crystal; symmetry; functional; remark; calculated band gap with spin-orbit coupling [eV]
Er2YbSe4; Pnma; r2SCAN+rVV10; 4f levels left out; 0.00